Relaxed structures from a DFT study of the recoil ejection of GaCl3 from the surface of initially bare GaAs(110), then modified (added Cl: 8.9 per nm²)

They can include metastable forms, forms that only their symmetry keeps from distorting, and reference structures, such as a clean host or a free molecule. Many lattices were held, and may come from another functional. Learned potentials proposed many of the starting structures, and made any amorphous part.

A slab (30 As, 12 Cl and 30 Ga atoms), relaxed in r2SCAN with the first 24 atoms held:
72
Lattice="11.9803 0 0 0 11.2952 0 0 0 27" pbc="T T F"
As 1.997 1.584 2
As 5.99 1.583 2.001
As 9.984 1.584 2
As 1.997 7.231 2
As 5.99 7.231 2
As 9.984 7.231 2
Ga 0 0.397 2.671
Ga 3.993 0.396 2.671
Ga 7.987 0.396 2.671
Ga 0 6.044 2.671
Ga 3.993 6.044 2.671
Ga 7.987 6.044 2.671
Ga 1.996 2.787 4.159
Ga 5.99 2.787 4.159
Ga 9.984 2.787 4.159
As 0 4.211 4.239
As 3.993 4.21 4.239
As 7.987 4.21 4.239
Ga 1.997 8.434 4.158
Ga 5.99 8.434 4.159
Ga 9.984 8.434 4.158
As 0 9.858 4.238
As 3.993 9.858 4.238
As 7.987 9.858 4.238
Ga 4.001 0.019 6.223
Ga 7.977 0.015 6.23
As 1.97 1.385 6.218
As 10.01 1.38 6.203
As 5.989 1.452 6.233
Ga 3.989 5.645 6.249
Ga 7.994 5.651 6.241
As 1.963 7.017 6.203
As 10.026 7.013 6.196
As 5.993 7.061 6.215
Ga 0.005 5.475 6.387
Ga 0 11.173 6.371
Ga 1.895 2.905 8.126
Ga 10.09 2.924 8.086
Ga 1.889 8.587 8.061
Ga 10.098 8.572 8.059
As 3.98 4.209 8.233
As 8 4.227 8.223
Ga 5.996 8.492 8.184
As 3.992 9.88 8.196
As 8.014 9.884 8.213
Ga 6.002 2.791 8.307
As 0.002 4.341 8.587
As -0.001 10.006 8.558
Ga 4.281 0.173 10.002
Ga 7.876 0.191 10.049
Cl 9.823 1.461 10.019
Cl 2.152 7.144 10.015
Cl 9.834 7.1 9.972
Cl 2.287 1.389 10.058
Ga 3.982 5.745 10.099
Ga 7.975 5.668 10.175
As 5.982 7.131 10.235
As 6.05 1.705 10.5
Cl 4.051 10.036 11.916
Cl 0.164 3.641 12.147
Cl 3.641 4.691 12.068
Cl 8.312 4.757 12.092
As 7.896 10.038 12.116
Ga 5.904 8.595 12.196
As 10.811 10.86 12.917
As 9.679 8.685 13.085
Ga 1.504 4.824 13.328
Cl 1.078 6.918 13.412
Cl 5.552 7.694 14.096
As 8.772 10.624 14.303
Cl 0.333 10.555 14.487
Cl 2.229 3.904 15.107
